{"formula": "substrate-free ZrO₂ film 5 cation layers thick, cut parallel to the (1̄11) plane of the monoclinic P21/c crystal", "case": "εxx = εyy = +3%, clean slab", "xc": "r²SCAN+rVV10", "remark": "not checked against measurements", "avg. cation Bader charge, cation layer no. 1 from surface, avg. of both faces [e]": 2.64, "avg. cation Bader charge, cation layer no. 2 from surface, avg. of both faces [e]": 2.68, "avg. cation Bader charge, cation layer no. 3 from surface, avg. of both faces [e]": 2.68}
{"formula": "substrate-free Hf₀.₅Zr₀.₅O₂ film 8 cation layers thick, cut parallel to the (1̄01) plane of the monoclinic P21/c crystal", "case": "alternating Hf and Zr planes, 1 O per surface per 35 Å² cell replaced by 2 F each", "xc": "r²SCAN+rVV10", "remark": "not checked against measurements", "avg. cation Bader charge, cation layer no. 1 from surface, avg. of both faces [e]": 2.68, "avg. cation Bader charge, cation layer no. 2 from surface, avg. of both faces [e]": 2.67, "avg. cation Bader charge, cation layer no. 3 from surface, avg. of both faces [e]": 2.66, "avg. cation Bader charge, cation layer no. 4 from surface, avg. of both faces [e]": 2.66}
{"formula": "freestanding HfO₂ membrane with (100) faces and 8 cation layers, derived from the polar oIII polymorph (Pca2_1)", "case": "P ∥ c, 2 × (O → 2 F) per face, 25 Å² cell", "xc": "r²SCAN+rVV10", "remark": "not checked against measurements", "avg. cation Bader charge, cation layer no. 1 from surface, avg. of both faces [e]": 2.74, "avg. cation Bader charge, cation layer no. 2 from surface, avg. of both faces [e]": 2.66, "avg. cation Bader charge, cation layer no. 3 from surface, avg. of both faces [e]": 2.66, "avg. cation Bader charge, cation layer no. 4 from surface, avg. of both faces [e]": 2.66}